Mo2PtNi (Pmm2, orthorhombic) was studied in PET-OMat-S (machine-learned potential), where its volume per atom equals 14.4 Å³ per atom.

Ru2AgCu3 (Amm2, orthorhombic) (P = 3 GPa) was studied in HSE06, where its volume per atom equals 13.3 Å³ per atom.